When cubic InIrZrMg in #216 (+3% biaxial strain parallel to (001)) is calculated with LDA, the ΔE vs. the undeformed cell is 10.84 meV per atom and the mean in-plane stress σ∥ (positive = tensile) is 3.583 GPa.